DFT results

formula & case & theory & remark & result \\
\hline
InP (110) surface, bare before adsorption, with 5.4 × 10¹⁴ F atoms/cm² adsorbed & removal of one surface atom as In(g), 1.47 nm² surface cell & HSE06//r2SCAN+rVV10 & not checked against measurements; a rebuilt layer, which a real surface needn't reach; an upper bound & removal energy at the easiest site found, with any ligands taken from the surface 5.44 eV \\
decomposition of adsorbed Al(N(CH$_{3}$)$_{2}$)2Cl to adsorbed Al(N(CH$_{3}$)$_{2}$)2 and adsorbed Cl on Al$_{3}$Sc(111) terminated by both Al and Sc & - & r2SCAN+rVV10//rev-vdW-DF2 & this method puts whole depositions too far uphill & energy of reaction with all species adsorbed separately 0.11 eV \\
isolated neutral Cd–Pt atom pair & lowest-lying state found, taken as positive with the positive pole at Pt & scalar-relativistic r2SCAN & - & dipole moment at a separation of 0.9 Å 1.48 D; dipole moment at a separation of 1 Å 2.93 D; dipole moment at a separation of 1.1 Å 2.18 D; dipole moment at a separation of 1.2 Å 2.20 D; dipole moment at a separation of 1.3 Å 1.54 D; dipole moment at a separation of 1.4 Å 0.96 D \\
gas-phase release of a singly charged chlorine cation from BF$_{2}$Cl⁺ to form BF$_{2}$ & - & ωB97M-V//ωB97X-D3(BJ) & not checked against measurements & reaction energy for dissociation at 0 K 5.85 eV \\
gas-phase dissociative electron attachment e⁻ + ZnMeEt → ZnMe + C2H5⁻ & - & CCSD(T)//ωB97X-D3(BJ) & not checked against measurements & thermochemical threshold E$_{th}$(0 K) 3.23 eV \\
Ga–O bond rupture upon OH⁻ attack on the Ga-silicate model compound Ga(OH)$_{2}$(H$_{2}$O)-OSi(OH)$_{3}$ in aqueous media & explicit solvation by 3 extra waters, 1 molar etchant, hydrolytic mechanism & LC-ωPBE-D3(BJ)/SMD//B3LYP-D4 & this method missed its lab check; the change with temperature is unreliable; the metal has fewer neighbors than in many solids, so may react far more easily than its film; the metal may hold too few waters; ωB97M-V's barriers on metals are below measured ones; forms with a further bridge, which can be much lower, were left out & log10 of the pseudo-first-order Eyring rate constant per bond in s⁻¹ at 80 °C and 1 mol/L etchant 3.3 \\
amorphous phase of InGaZnO$_{4}$ (270 K/ps quench) & O atom (of a hydroxyl; neighbours Zn at 2.00 Å (which has 4 O), In at 2.16 Å (5 O), In at 2.60 Å (6 O); H at 0.977 Å; 0.98 Å from the defect) at interstitial H (charge +1; as a hydroxyl; nearest metals Zn at 2.3 Å, In at 2.5 Å, Zn at 2.8 Å, In at 2.9 Å and Zn at 3.1 Å) & LAK ΔSCF on r2SCAN geometries & a learned potential made the glass; without the cell's charged background, about 0.2 eV higher per unit of positive charge & O 1s binding energy relative to the average for oxygen in the defect-free film 1.70 eV \\
ion-pair dissociation of gaseous LuCl into Lu⁺ and Cl⁻ by electron impact & - & ωB97M-V//ωB97X-D3(BJ) & not checked against measurements & thermochemical threshold E$_{th}$(0 K) 7.33 eV \\
one H atom filling a single Ti vacancy 1.8 Å beneath the Si-terminated (111) facet of TiSi$_{2}$ (C54) & axes a < b < c, H sits at the side of the vacancy, whose formation is included & rev-vdW-DF2 & this method missed its lab check on pure metals; the clean surface is partly reconstructed; metastable, as the impurity lies lower away from the site & substitution energy (H taken from gaseous ½ H2, Ti returned to solid Ti) 3.11 eV; E$_{seg}$ (vs. equivalent site 4.7 Å deep, negative when this site is preferred) -0.78 eV \\
AlCl3 adsorbed on bare monoclinic ZrO2(-111) & coverage 0.75 per nm², intact & RPBE-D3//r2SCAN+rVV10 & not checked against measurements; at best metastable, as a reacted form is lower in r2SCAN+rVV10 & E$_{ads}$ (vs. ½ Al$_{2}$Cl$_{6}$) -2.31 eV \\
gas-phase reaction [Sr(NH2)2]2 → 2 Sr(NH2)2 & - & ωB97M(2)//PBE0-D3(BJ) & not checked against measurements & reaction enthalpy for dissociation at 298 K 291.8 kJ mol⁻¹ \\
gas-phase dissociative electron attachment e⁻ + Ir(iPr-amd) → Ir⁻ + iPr-amd & iPr-amd: N,N'-diisopropylacetamidinato & ωB97M-V//ωB97X-D3(BJ) & not checked against measurements & thermochemical threshold E$_{th}$(0 K) 1.70 eV \\